Computed values

crystal & space group & method & remark & result \\
\hline
tetragonal ordered Mg0.8Zn0.2O & I4/m, no. 87 & DFT-r2SCAN & no self-trapped carrier was found & self-trapping energy of the electron polaron 0.00 eV \\
HfGeO4 & I41/a & DFT-r2SCAN & - & self-trapping energy of the electron polaron 0.56 eV; electron polaron level depth (E_CBM − ε_pol) 2.04 eV \\